Simulation summary

[PBEsol+SOC] vanadium(IV) sulfide in R3m, -1.2% uniaxial strain along [1-100]: magnetic moment per atom = 0.24 μ_B/atom
[PBEsol] NaLiAl2Se4 in I-4: formation enthalpy = -1.02 eV/atom
[HSE06] K2TiH6 in P-62m: ΘD (elastic) = 522.2 K
[PBEsol] Hf2RuN in Immm (remark: without LO-TO splitting): top zone-centre optical mode = 677 1/cm